RPBE//r2SCAN+rVV10 gives the etch step (*Ge)(*GeF)GeF2 + H2O(g) → (*Ge)GeF2(OH) + *GeHF (H2O breaking the Ge-Ge chain bond; once the site has reacted with 1 F2) on Ge(110) surface with each topmost Ge atom bonded to one F atom (1.36 nm² cell) (remark: not checked against measurements) an adsorption energy before reaction (negative if bound) of -0.22 eV and a reaction energy (from the separated reactants to the product) of 0.54 eV.
rev-vdW-DF2//r2SCAN+rVV10 gives the reaction OH* + EtSH → SEt* + H2O (surface group's replacement) on amorphous InGaZnO4 with 6.9 OH per nm² (1.16 nm² cell) (remark: not checked against measurements; one patch of a glass that a learned potential made) an adsorption energy before reaction (negative if bound) of -0.68 eV, a reaction energy (from the separated reactants to the separated products, at the best site found) of -0.62 eV and a reaction energy (from the separated reactants to the adsorbed products, before desorption) of -0.84 eV.
rev-vdW-DF2//r2SCAN+rVV10 predicts that the reaction Ta-O-H* + AlMe3 → Ta-O-AlMe2* + CH4 (next cycle's ligand exchange; following O-H* + TaCl5 → O-TaCl4* + HCl and then O-TaCl4* + H2O → O-TaCl3(OH)* + HCl and then O-TaCl3(OH)* + H2O → O-TaCl2(OH)2* + HCl and then O-TaCl2(OH)2* + H2O → O-TaCl(OH)3* + HCl and then O-TaCl(OH)3* + H2O → O-Ta(OH)4* + HCl; the grafted Ta is bonded to one O and one OH of the surface) on low-cristobalite SiO2(101) carrying 4.9 single (Q³) SiOH groups per 100 Å² (1.63 nm² cell) (remark: not checked against measurements) has an adsorption energy before reaction (negative if bound) of -1.36 eV, a reaction energy (from the separated reactants to the separated products) of -2.49 eV, a reaction energy (from the separated reactants to the separated products, at the best site found) of -2.67 eV, a reaction energy (from the separated reactants to the adsorbed products, before desorption) of -2.56 eV and a desorption energy of the gaseous product of 0.07 eV.
r2SCAN+rVV10 gives the etch step NF3(g) → 3 F (each on 1 Si) + N (on 1 N), with the surface's Si-N parted, and Si-N and Si-N formed (NF3 breaking its N-F bond) on bare β-Si3N4(0001) (1.50 nm² cell) (remark: not checked against measurements; the surface is metastable, as it has a lower form) an adsorption energy before reaction (negative if bound) of -0.66 eV and a reaction energy (from the separated reactants to the product) of -13.25 eV.
HSE06-D3(BJ)//r2SCAN+rVV10 gives the etch step H2O2(g) → H2O (near the surface, with no covalent bond to it) + O (on the site's own Si and its neighbour H), with the surface's Si-H (the named bond) parted (the first reaction of H2O2 near the Si-H end group's bond of (*Si)(*SiH)2SiH) on Si(110) surface with each topmost Si atom bonded to one H atom (1.25 nm² cell) (remark: not checked against measurements) an adsorption energy before reaction (negative if bound) of -0.18 eV and a reaction energy (from the separated reactants to the product) of -4.43 eV.
r2SCAN+rVV10 gives the ligand transfer F* + TiBr4 → Br* + TiFBr3, which hands Br to a top Li atom (originally bonded to 5 F) on LiF(100) facet (1.18 nm² cell) (remark: not checked against measurements) an adsorption energy before reaction (negative if bound) of -0.49 eV and a reaction energy (from the separated reactants to the separated products) of 0.15 eV.
HSE06-D3(BJ)//r2SCAN+rVV10 gives the reaction H2(g) → H* + H* (dissociative adsorption) at the two atoms of one dimer (bare As and bare As) on clean InAs(001)(2×4)-β2 (the dimer is a top one, 2.96 nm² cell) (remark: not checked against measurements) an adsorption energy before reaction (negative if bound) of -0.13 eV and a reaction energy (from the separated reactants to the product) of 0.73 eV.
r2SCAN+rVV10 predicts that the ligand transfer F* + ZrCl4 → Cl* + ZrFCl3, which hands Cl to a top Zn atom (originally bonded to 4 F and 1 O) on fluorinated w-ZnO(10-10) (11.9 F/nm²) (1.34 nm² cell) (remark: not checked against measurements; other bonds change too; the surface is metastable, as it has a lower form) has an adsorption energy before reaction (negative if bound) of -2.29 eV.